At the LDA level, SrTiO3 in the perovskite structure with 4 Y and 4 Al substituting for Sr and Ti, respectively, per 8 f.u. (one quasi-random cell, stress-free) (remark: not checked against measurements) shows an energy with respect to 0.5 SrTiO3 + 0.5 YAlO3 in their perovskite phases of 192.1 meV per formula unit.